crystal; case; theory; remark; Cl 2p3/2 binding energy minus that of Cl bonded to H in gaseous HCl [eV]
hydroxylated monoclinic HfO2(-111), with 2.3 terminal OH and 2.3 bridging OH per nm²; "Cl atom (in Cl3HMoO; bonded to Mo) of the adsorbed product of the step O-MoCl4* + H2O → O-MoCl3(OH)* + HCl (earlier: MoCl5 binds at O-H and loses Cl as HCl), coverage 0.76 per nm²"; HSE06 ΔSCF on r2SCAN+rVV10 geometries; "not checked against measurements; the product may have lower forms"; -3.65